Simulation summary

ωB97M-V//r2SCAN+rVV10 run on hydroxylated bixbyite Y2O3(111), with 3.1 bridging OH per nm², etch step *Y + *OH + HF(g) + H2O(g) → *Y-F + H2O(g) + H2O(g) (HF turning OH into H2O, with H2O as the proton's relay), 1.94 nm² cell (remark: not checked against measurements; a higher saddle may lie on the way; a lower path may exist) finished: effective barrier including desorption, defined as the largest rise from any state to a later state = 1.75 eV
PBEsol ΔSCF on r2SCAN+rVV10 geometries run on amorphous Al₂O₃ with a surface OH density of 7.2 nm⁻², C atom (bonded to 3 H and O; C-O 1.47 Å; one of 2 alike) of intact adsorbed SiPh(OMe)3, adsorption density 0.45 nm⁻² (remark: not checked against measurements; one small patch, and a learned potential made the glass; the surface is metastable, as it has a lower form) finished: C 1s core-level shift vs. C bonded to 3 H and O in gas-phase SiPh(OMe)3 = -0.08 eV
optB88-vdW//rev-vdW-DF2 run on Nb(CH₃)₃Cl₂* → Nb(CH₂)(CH₃)₂Cl₂* + H* step on Si-terminated NbSi₂(101̄2) at a CH₃ precoverage of 6.5 nm⁻², 1.53 nm² surface supercell (remark: the same calculation in rev-vdW-DF2 missed its lab check on clean surfaces' barriers; the barrier may be far too high, as the path may not begin at the reactant's lowest pose; the saddle has no imaginary mode on a rigid slab; the surface itself rearranges; the layer rearranges into a higher form than its reference, and a lower one may exist; may include a further rebuilding of the surface) finished: ETS − E(gas-phase reactant) = 0.47 eV
DFT (r2SCAN) run on In-Ga-Zn oxide (amorphous, 2:1:2 metal atomic ratio), Ga atom (bonded to 4 O; 3.21 Å from the defect) at an O vacancy holding one H (charge +1; as H on metal; the missing O was bonded to 1 In, 1 Ga and 1 Zn; nearest metals Ga at 1.7 Å, In at 2.3 Å, Zn at 2.4 Å, In at 3.3 Å and Zn at 3.3 Å) (remark: such values missed their lab check; a learned potential made the glass) finished: NQCC C_Q for Ga-71 = -14.7 MHz, asymmetry parameter η of the electric field gradient tensor = 0.19
CCSD(T) with measured sublimation enthalpies and rev-vdW-DF2's formation energy of the solid run on the reaction Ti(N(CH3)2)3Cp(g) + 11 AlH(CH3)2(g) → TiAl(s) + 10 Al(CH3)3(g) + 3 HCN(g) + 7/2 H2(g) finished: ΔHr at 298 K = -1.48 eV
HSE06 on r2SCAN geometries run on amorphous In-Ga oxide (In:Ga = 1:5), Ga atom (bonded to 5 O; 3.92 Å from the defect) at interstitial H (charge +1; as a hydroxyl; nearest metals Ga at 2.3 Å, Ga at 2.5 Å, Ga at 2.5 Å, Ga at 2.7 Å and Ga at 3.2 Å) (remark: such values missed their lab check; a learned potential made the glass; the sign means little, as η is near 1) finished: NQCC C_Q for Ga-71 = -8.0 MHz
hybrid DFT (HSE06) run on ordered Hf₀.₅Zr₀.₅O₂ (space group Pc), yttrium atom occupying a zirconium lattice site adjacent to an yttrium atom occupying a hafnium lattice site, polar orthorhombic phase, Hf and Zr in alternate (001) planes, charge -1, spin 1/2, about C1 symmetry, nucleus: Zr with 7 O at 1.98 to 2.26 Å, 3.09 Å from the atom with the most spin (remark: this charge is never the stable one; the isotropic part lacks core polarization) finished: b(⁹¹Zr) (axial hf coupling, A∥ = a + 2b) = -0.24 MHz
PBEsol ΔSCF on r2SCAN+rVV10 geometries run on hydroxylated β-Ga2O3(010), with 5.8 terminal OH and 5.8 bridging OH per nm², surface O atom (bonded to 2 Ga, and to Ga of the adsorbate; 1.7 Å below the adsorbate-free surface's top heavy atom; one of 2 alike) beside the adsorbed product of the step O-H* + O-GaEt2* → (O)2GaEt* + C2H6 (earlier: GaEt3 binds at O-H and loses Et as C2H6), coverage 0.73 per nm² (remark: its lab check passed, but had no case like this; the product may have lower forms) finished: O 1s core ionization energy (relative to the vacuum level of the surface with no adsorbate, calibrated using one experimental peak) = 535.65 eV, ΔEB(O 1s) relative to the substrate line = -0.12 eV